DFT results

crystal; symmetry; functional; formation energy [eV per atom]
SnSi5Ge6; P3m1; PET-OMat-S (machine-learned potential); 0.07